Calculated properties

SiO₂ (amorphous, free surface OH: 1.4 nm⁻²), etch step (*O)3SiF + HCl(g) → (*O)2SiClF + *OH (HCl breaking the Si-O back bond), at the Si that starts bonded to F at 1.58, O at 1.62, O at 1.64 and O at 1.66 Å, whose 1.66 Å bond breaks, 1.45 nm² cell / transition-state theory on rev-vdW-DF2//r2SCAN+rVV10 (remark: r2SCAN+rVV10 missed its lab check on barriers; one patch of a glass that a learned potential made; one site of one small amorphous model; the surface is metastable, as it has a lower form) / common logarithm of the rate in s⁻¹ per empty site for crossing the barrier from the gas at 1 Torr and 25 °C: -8.3 / common logarithm of the rate in s⁻¹ per empty site for crossing the barrier from the gas at 1 Torr and 250 °C: -3.8 / common logarithm of the rate in s⁻¹ per empty site for crossing the barrier from the gas at 1 Torr and 600 °C: -1.3 / log10 of the rate constant in s⁻¹ for passage from the adsorbed state through the TS at 25 °C: -3.3 / log10 of the rate constant in s⁻¹ for passage from the adsorbed state through the TS at 250 °C: 3.0 / log10 of the rate constant in s⁻¹ for passage from the adsorbed state through the TS at 600 °C: 6.3
Cl-terminated Si(110), reaction GeH4(g) + Cl* → H* + GeH3Cl(g) (exchange with a surface group; the two bonds swap partners) at a surface Si atom, 1.25 nm² cell / transition-state theory on r2SCAN+rVV10 (remark: not checked against measurements; includes the strain of a crowded layer) / lg(r/s⁻¹) per free surface site, gas → TS, 1 Torr, 400 °C: -14.9 / lg(r/s⁻¹) per free surface site, gas → TS, 1 Torr, 600 °C: -10.8 / lg(r/s⁻¹) per free surface site, gas → TS, 1 Torr, 800 °C: -8.2 / lg(r/s⁻¹) per free surface site, gas → TS, 1 Torr, 1000 °C: -6.4